Simulation summary

Within PET-OMat-S (machine-learned potential), Ag4Bi4Se7S [R3m] is found to have a formation enthalpy of -0.2 eV/atom.
La₂HfTiO₇ [Imma] was studied in GGA-PBEsol, where its formation enthalpy equals -3.6 eV/atom.
PdPtS₂ [I4₁22] was studied in PET-OMat-S (machine-learned potential), where its formation enthalpy equals -0.4 eV/atom.
IrCoPd₂As₂ [Pmn2₁] was studied in PET-OMat-S (machine-learned potential), where its formation enthalpy equals -0.3 eV/atom.